fluorite titanium(IV) oxide (Fm-3m) by WC (remark: doubtful: it includes the strain energy of another functional's geometry) → total energy with respect to the rutile-type structure 226.4 meV per atom